Simulation summary

We ran r2SCAN on La1 N3 Ta1 [P1] and found that its calculated smallest direct gap is 1.86 eV and its calculated Eg (with SOC) is 1.69 eV.
When Gd1 La5 N6 [P1] is calculated with HSE06, the calculated smallest direct gap is 1.64 eV.
When HoP₅ (holmium pentaphosphide) [P2₁/m] is calculated with GW (G0W0@r2SCAN) (remark: 4f levels left out), the calculated smallest direct gap is 1.35 eV, the quasiparticle weight at the valence band maximum is 0.76 and the quasiparticle weight at the conduction band minimum is 0.78.
We ran HSE06 on ScCm(BO₃)₂ [R-3] and found that its calculated smallest direct gap is 5.99 eV and its calculated Eg (with SOC) is 5.57 eV.